First-principles data

| Crystal | System | Functional | Remark | Work function shift ΔΦ on coating [eV] |
|---|---|---|---|---|
| pristine Al(111) | ordered monolayer of the alcohol C8H18O (R-OH → RO* + ½ H2, R = octyl), 4.84 × 10¹⁴ molecules/cm², 1 per cell | optB88-vdW on rev-vdW-DF2 geometries | this kind of calculation missed its lab check; such changes were mostly too negative; noisy by about 0.05 eV; a thicker slab binds a little more weakly | -2.22 |
| bare Au(111) | ordered monolayer of the sulfonic acid C18H38O3S (R-SO3H → RSO3* + ½ H2, R = octadecyl), 3.92 molecules per nm², 2 per cell | rev-vdW-DF2 | this kind of calculation missed its lab check; such changes were mostly too negative; without the herringbone reconstruction | -0.12 |
| bare (001) face of tetragonal W₂N adopting the β-Mo₂N structure | ordered monolayer of the thiol C10H5F17S (R-SH → RS* + ½ H2, R = 1H,1H,2H,2H-perfluorodecyl), 3.64 × 10¹⁴ molecules/cm², 2 per cell | r2SCAN+rVV10 on rev-vdW-DF2 geometries | this kind of calculation missed its lab check; such changes were mostly too negative | 0.27 |
| pristine Ti(0001) | ordered monolayer of the carboxylic acid C9H18O2 (R-COOH → RCOO* + ½ H2, R = octyl), 5.39 × 10¹⁴ molecules/cm², 2 per cell | optB88-vdW on rev-vdW-DF2 geometries | this kind of calculation missed its lab check; r2SCAN+rVV10's magnetism here may be an artefact; such changes were mostly too negative; noisy by about 0.05 eV; a carboxylate has bent over, and binds through its carbon too; without spin, though the layer may be magnetic | -1.34 |